First-principles data

According to r2SCAN+rVV10, a surface Ir atom (bonded to 9 Ir, and to N of the adsorbate; 0.1 Å above the adsorbate-free surface's top heavy atom; one of 3 alike) beside the adsorbed product of the step Ti(NMe2)3* → Ti(NMe2)2* + NMe2* (earlier: Ti(NMe2)4 dissociates at its bond to NMe2) on adsorbate-free Ir(111) (coverage 0.98 per nm²) (remark: the product may have lower forms) has a shortest Ir-Ir bond distance of 2.63 Å, a largest bond length d(Ir–Ir) of 2.77 Å and a surface–adsorbate Ir–N bond length of 2.11 Å.